Simulation summary

formula  space group  system  method  remark  magnetization M [μ_B/atom]
NaMnCl3  R-3  -3% biaxial strain in the (11-20) plane  DFT-HSE06  -  1.0
L12 CrPd3  Pm-3m  -  DFT-PBEsol  not the ground state  0.6
Cd₂MnS₃  P6₃mc, #186  under biaxial strain of +3% in the (11-20) plane, other dimensions fixed  DFT-PBEsol  not the ground state  0.8
YbNi₄Au  F-43m, #216  -  DFT-HSE06  -  0.4
Ru2Co3Ag  P4/mmm  -  MS2  -  0.9
TiAg  Pmma, #51  -2.4% equibiaxial strain in (010)  LDA+SOC  -  0.4
MnS₂  R-3m, #166  +1.2% equibiaxial strain in (0001)  N12  -  1.0
ScCo4Zn  F-43m  +4.5% uniaxial strain along [111]  r2SCAN+rVV10  -  1.0